formula  symmetry  system  theory  remark  ⁶⁷Zn isotropic hyperfine interaction A_iso [MHz]  ⁶⁷Zn anisotropic hyperfine constant b (A∥ = a + 2b) [MHz]
indium gallium zinc oxide (InGaZnO₄)  P2/m  nitrogen substituting for oxygen (NO), Ga and Zn ordered in rows, charge 0, spin 1/2, on the O site with 2 Ga and 2 Zn at a mean 2.03 Å, about Cs symmetry, nucleus: Zn with 1 N at 1.98 Å and 3 O at 1.98 to 2.00 Å, 1.98 Å from the atom with the most spin  DD-PBE0 on HSE06 geometries  the isotropic part lacks core polarization  -23.2  -1.39
diamond cubic elemental silicon  -  iron–zinc defect pair (Feᵢ–Zn_Si), charge 0, spin 2, about Cs symmetry, nucleus: Zn with 4 Si at 2.29 to 2.48 Å and 1 Fe at 2.41 Å, part of the defect, 2.41 Å from the atom with the most spin  PBEsol on HSE06 geometries  the isotropic part lacks core polarization  0.39  -0.81
wurtzite zinc(II) oxide  P6₃mc  carbon substituting for oxygen (CO), charge -1, spin 1/2, about C1 symmetry, nucleus: Zn with 1 C at 1.95 Å and 3 O at 1.98 to 2.04 Å, 1.95 Å from the atom with the most spin  DD-PBE0 on HSE06 geometries  rough, as it's sensitive to the k-mesh; the isotropic part lacks core polarization  27.2  5.51